DFT results

Mo₃Si [Pm3̄n], free-standing [111] nanowire (d = 0.42 nm), 8 atoms per repeat, as Mo6Si2; DFT-r2SCAN (remark: partly reconstructed from the ideal cut); density of states at the Fermi level (broadened, with the Fermi level inside its gap): 0.000 states/(eV atom)
tBuOH adsorbed on bare monoclinic HfO2(-111), coverage 0.76 per nm², intact; ωB97M-V//r2SCAN+rVV10 (remark: at best metastable, as a reacted form is lower in r2SCAN+rVV10); adsorption energy (negative if bound): -1.74 eV